DFT results

PBEsol gives an Ag2NiGaF8(010) slab (Cmmm) (film thickness 11.1 Å) (remark: doubtful) a surface energy per unit area of 0.14 J/m^2.

vdW-DF-C09 predicts that an Ag3O4(010) slab (P2_1/c) (film thickness 4.6 Å) has a surface energy per unit area of 1.20 J/m^2.